With r²SCAN+rVV10, we obtain for C6H6FeN3O2S in P-1 a field gradient Vzz (Fe) of 4.86 ×10²¹ V/m², a field gradient's asymmetry (Fe) of 0.49, a field gradient Vzz (S) of -12.8 ×10²¹ V/m², a field gradient's asymmetry (S) of 0.81, a quadrupole coupling size (S) of 21.5 MHz and a highest NQR line (S) of 11.8 MHz.